Computed values

The (001) face of Ir2Rh in I4_1/amd (22.9 Å film) was studied in TASK, where its N(E) within ~0.2 eV of EF equals 1.050 states/eV per atom.
Within HSE, Hf at the Ti position (next to 4 Cu and 4 Ru) in Ti4Ru3Cu in Pmmm (1 in 16) is found to have a substitution energy E_sub of 0.17 eV.
Within TPSS, Nb2TiGe2 in P4/mbm is found to have a N(E) within ~0.4 eV of EF of 0.423 states/eV per atom.
Within GGA-PBEsol, a (110)-oriented slab of Ta3Cr (about 9 Å thick, with W for the outermost Cr) is found to have a calculated Eg of 0.00 eV.
Within r²SCAN, Rh at the Sc position in cubic scandium nitride (1 in 27) is found to have a substitution energy E_sub of 4.89 eV.
Within HSE, Br substituting for O in GdVO4 in I41/amd (1 in 24) is found to have a calculated HOMO-LUMO energy gap ΔEHL of 2.462 eV, a total spin magnetic moment of the cell of 43 Bohr magnetons and a maximum local spin moment of 6.946 Bohr magnetons.
TaHf2S4Te2 in Cm was studied in HSE06+D3(BJ), where its calculated Eg equals 0.00 eV.
Within GGA-PBEsol, Tl2HgSe2 in Pbam is found to have an enthalpy of formation of -0.24 eV/atom.
Within SevenNet-0 (machine-learned potential), SrZnCl4 in I4_1/a is found to have a second-order elastic constant C44 of 11.84 GPa, a ν (Hill average) of 0.326, a polycrystalline P-wave velocity of 4.020 km/s, a S-wave velocity of the polycrystalline material of 2.042 km/s and a Debye temperature from elastic constants of 228.5 K.
A neutral missing O atom (site 2 of 5) in Ca2CrPO7 in Cm (33-atom cell, from the pure elements) was studied in HSE (remark: doubtful: it includes the strain energy of another functional's geometry), where its E_f equals 4.49 eV.
The (10-10) face of PdAuIn2 in P-3m1 (3.6 Å film) was studied in HSE, where its calculated Eg equals 0.00 eV.
Within r²SCAN, the (100) surface of Cu3Al5 in C2/m (9.2 Å film) is found to have a nearest-neighbor distance averaged over all atoms of 2.504 Å, a film thickness measured between the outermost atomic centers of 8.355 Å and a closest atom–atom distance of 2.472 Å.
The (100) face of Nb2WMo4 in Fmm2 (7.9 Å film) was studied in HISS (remark: doubtful: it includes the strain energy of another functional's geometry), where its surface energy equals 3.65 J/m^2.
Within HSE, Cl at the P position in zinc-blende gallium phosphide (1 in 16) (remark: doubtful: it includes the strain energy of another functional's geometry) is found to have a substitution energy E_sub of 2.78 eV.
SrTaNO2 in Ima2 was studied in SOGGA11-X, where its absorption edge at α = 10 μm⁻¹ equals 3.593 eV, its R at 589 nm equals 16.23 %, its index of refraction at 589 nm equals 2.349, its k at 589 nm equals 0.000, its index of refraction at 193 nm equals 2.516 and its k at 193 nm equals 0.896.
Within GGA-PBEsol, InAl2BAs4 in R3m is found to have a VRH shear modulus G of 35.53 GPa, a modulus of elasticity (Hill average) of 91.69 GPa, a second-order elastic constant C11 of 115.2 GPa, a second-order elastic constant C12 of 51.30 GPa, a second-order elastic constant C13 of 41.37 GPa and a second-order elastic constant C33 of 161.8 GPa.
Within GGA-PBEsol, Ge at the Sb position in Y2Sc2CSb2 in I4/mmm (1 in 10) is found to have a N(E) within ~0.4 eV of EF of 0.693 states/eV per atom.
Zr3Co8In in P3m1 was studied in GGA-PBEsol, where its enthalpy of formation equals -0.30 eV/atom.
Within PET-OMAD-S+D3(BJ) (machine-learned potential), Sr6Al3GaAs8 in P1 is found to have a S-wave velocity of the polycrystalline material of 2.523 km/s and a Debye temperature from elastic constants of 284.6 K.
Within DSH, MgZn3C4N8 in R-3m is found to have a calculated Eg of 4.61 eV.
Ca at the Sn position in RuSn2 in I4/mcm (1 in 16) was studied in DFT-LDA, where its N(E) within ~0.4 eV of EF equals 0.666 states/eV per atom.
Within r²SCAN, La2Zr2O5Te2 in I4/mmm is found to have an average volume per atom of 21.2 A^3/atom.
Mn2Co2Ni2Au2N in Fmmm was studied in OFR2, where its magnetic moment equals 1.12 Bohr magnetons per atom.
Within HSE, the (110) face of PdAu3Al in C2/m (11.4 Å film) is found to have an electron work function of 4.71 eV.
The (110) surface of ZrMoO4 in I41/amd (7.0 Å film) was studied in r²SCAN (remark: doubtful: two programs disagree under PBEsol), where its magnetic moment equals 0.33 Bohr magnetons per atom.
Within LAK, a neutral missing Ga atom in RuGa in P4/mmm (under -1.5% of biaxial strain in the (001) plane, 32-atom cell, Ga-rich) (remark: doubtful: it includes the strain energy of another functional's geometry) is found to have an E_f of 2.67 eV.
A neutral missing Ir atom in TiV2Ir in F-43m (32-atom cell, from the pure elements) was studied in MACE-MPA-0 (machine-learned potential), where its E_f equals 4.46 eV.
Within DFT-LDA, Sc2Sb2Se3Te3 in Cm is found to have a calculated direct gap Eg,dir of 0.669 eV.
Within HSE, Ni at the Pt position (11-fold site) in diplatinum silicide (Pt2Si) in P31m (1 in 18) is found to have a N(E) within ~0.4 eV of EF of 0.143 states/eV per atom.
The (010) face of La3Y2Au3 in Immm (8.0 Å film) was studied in r²SCAN, where its electron work function equals 3.16 eV.
A neutral Al antisite on the Ti site (site 5 of 6) in Ti6Cu5Al in P4mm (48-atom cell) was studied in N12, where its N(E) within ~0.4 eV of EF equals 0.651 states/eV per atom.
MnFeAl2 in I-4m2 was studied in DFT-LDA, where its N(E) within ~0.2 eV of EF equals 0.919 states/eV per atom, its average Fermi velocity equals 2.568 10⁵ m/s, its spin polarization P close to the Fermi level equals -32.10 % and its maximum local spin moment equals 2.244 Bohr magnetons.